Simulation summary

* AlMg3Ba4 [P4/mmm]: DFT-r2SCAN wavelength (dip in reflectance) 690 nm, reflectance (dip in reflectance) 48 %
* AgErGe [P-62m]: DFT-r2SCAN wavelength (dip in reflectance) 450 nm, reflectance (dip in reflectance) 46 %
* Ir2ZrMg [P4/mmm]: DFT-r2SCAN wavelength (dip in reflectance) 410 nm, reflectance (dip in reflectance) 39 %
* TaRu3 [Pm-3m]: DFT-r2SCAN wavelength (dip in reflectance) 530 nm, reflectance (dip in reflectance) 49 %
* Pd6Ba2GeB [R-3m]: DFT-r2SCAN wavelength (dip in reflectance) 740 nm, reflectance (dip in reflectance) 41 %
* Ga3IrY3Si2 [P-62m]: DFT-r2SCAN wavelength (dip in reflectance) 570 nm, reflectance (dip in reflectance) 47 %
* CuCaSi [P63/mmc]: DFT-r2SCAN wavelength (dip in reflectance) 700 nm, reflectance (dip in reflectance) 55 %
* Au2SrSi2 [I4/mmm]: DFT-r2SCAN wavelength (dip in reflectance) 560 nm, reflectance (dip in reflectance) 40 %
* InPt5Sc6 [Cmmm]: DFT-r2SCAN wavelength (dip in reflectance) 430 nm, reflectance (dip in reflectance) 26 %
* Al5CuSc [P4/mmm]: DFT-r2SCAN wavelength (dip in reflectance) 720 nm, reflectance (dip in reflectance) 49 %
* Y5PS4 [I4/m]: DFT-r2SCAN wavelength (dip in reflectance) 460 nm, reflectance (dip in reflectance) 5 %
* Al3IrHf3Si2 [P-62m]: DFT-r2SCAN wavelength (dip in reflectance) 460 nm, reflectance (dip in reflectance) 46 %
* platinum digermanide [Pnnm]: DFT-r2SCAN wavelength (dip in reflectance) 700 nm, reflectance (dip in reflectance) 40 %
* Rh2Hf [Cmmm]: DFT-r2SCAN wavelength (dip in reflectance) 440 nm, reflectance (dip in reflectance) 50 %
* Y4Ir7Ga6 [Im-3m]: DFT-r2SCAN wavelength (dip in reflectance) 650 nm, reflectance (dip in reflectance) 43 %
* MgBa3Te2O9 [P-3m1]: DFT-r2SCAN wavelength (dip in reflectance) 570 nm, reflectance (dip in reflectance) 6 %